Simulation summary

At the r2SCAN+rVV10 level, K(NH$_{3}$)OH (space group C2/m, monoclinic) shows a hole density-of-states effective mass of 20 m_e, an effective density of states for holes at T = 300 K of 2.3e+21 cm⁻³ and an energy offset between the first and second valence bands of 0.00 eV.

According to r2SCAN+rVV10, KCd3Cl7·4H2O (space group P21/m) has a hole density-of-states effective mass of 5.4 m_e, an effective density of states for holes at T = 300 K of 3.2e+20 cm⁻³ and an energy offset between the first and second valence bands of 0.00 eV.

According to r2SCAN+rVV10, PaS$_{2}$I (space group Pmmn, orthorhombic) has a hole density-of-states effective mass of 2.1 m_e, an effective density of states for holes at T = 300 K of 7.7e+19 cm⁻³ and an energy offset between the first and second valence bands of 0.16 eV.

According to r2SCAN+rVV10, ZnHSe (space group C2/m, monoclinic) has a hole density-of-states effective mass of 3.1 m_e, an effective density of states for holes at T = 300 K of 1.3e+20 cm⁻³ and an energy offset between the first and second valence bands of 0.00 eV.

At the r2SCAN+U+rVV10 level, Cr$_{2}$MoO$_{8}$ (space group Cmm2, orthorhombic) shows a hole density-of-states effective mass of 17 m_e, an effective density of states for holes at T = 300 K of 1.7e+21 cm⁻³ and a VB1–VB2 splitting in the spin channel of the VBM of 0.00 eV.

At the r2SCAN+rVV10 level, LaTeI (space group Pmmn, orthorhombic) shows a hole density-of-states effective mass of 2.0 m_e, an effective density of states for holes at T = 300 K of 7.2e+19 cm⁻³ and an energy offset between the first and second valence bands of 0.01 eV.

According to r2SCAN+rVV10, MnSb$_{4}$Se$_{7}$ (space group Cm, monoclinic) has a hole density-of-states effective mass of 0.58 m_e, an effective density of states for holes at T = 300 K of 1.1e+19 cm⁻³ and a VB1–VB2 splitting in the spin channel of the VBM of 0.17 eV.

According to r2SCAN+rVV10, Au$_{2}$SiS$_{3}$ (space group Pnnm, orthorhombic) has a hole density-of-states effective mass of 0.84 m_e, an effective density of states for holes at T = 300 K of 1.9e+19 cm⁻³ and an energy offset between the first and second valence bands of 0.33 eV.